Simulation summary

Q: What does PBEsol+D3 give for Ge_Al in In2AlAsSb2 (space group Imm2) (under -4.5% of biaxial strain in the (001) plane ({001} on the underlying tetragonal axes), 1 in 5) (remark: doubtful: it includes the strain energy of another functional's geometry)?
A: The substitution energy is 1.02 eV.

Q: What does HSE06@PBE give for H2P2ZrO6 (space group P-3m1)?
A: The calculated band gap is 6.34 eV.

Q: What does DFT-r2SCAN give for the (11-20) surface of InScO3 (space group P3m1) (10.1 Å film)?
A: The mean distance to the nearest neighbour is 2.060 Å, the distance between the film's outermost nuclei is 8.784 Å and the shortest distance between two atoms is 1.901 Å.

Task: estimate the DFT-PBE result for As_Ge in CGeSi6 (space group P3m1) (1 in 4).
Answer: substitution energy 0.08 eV